HSE06 hybrid DFT predicts that NbTaLi₂O₆ in R3, rhombohedral (+2.4% (0001) biaxial strain, out-of-plane dimension fixed) has a calculated lowest direct bandgap of 4.958 eV.